crystal	symmetry	system	method	remark	formation energy per atom [eV atom⁻¹]
Nb2MoVO8	Pm, No. 6	-	GGA-PBEsol	-	-2.45
HfZr3O8	P-4m2, No. 115	-	GGA-PBEsol	doubtful: it includes the strain energy of another functional's geometry	-3.56
GaVO4	Cmmm	-	vdW-DF-C09	-	-2.29
Sn2SiO2	I-4m2, No. 119	-	PBE+D3(BJ)	-	-0.42
CsPbF3	Amm2, No. 38	-	GGA-PBEsol	doubtful: it includes the strain energy of another functional's geometry	-2.51
BeGeCTe	R3m, No. 160	-	rev-vdW-DF2	-	0.64
MgPtMnO4	Imma, No. 74	spins ferromagnetic	GGA-PBEsol	-	-1.44
ZrSi7C5Ge3	Pm	-	PET-OMat-S (machine-learned potential)	-	0.11
Au3Al	Pm-3m, No. 221	-	GGA-PBEsol	-	-0.22
ScInAlN3	P3m1, No. 156	-	DFT-LDA	-	-1.22
MnGa6	Cmcm, No. 63	-	PET-OMat-S (machine-learned potential)	-	-0.03
CdSn2MgO4	Imm2, No. 44	-	GGA-PBE	-	-1.39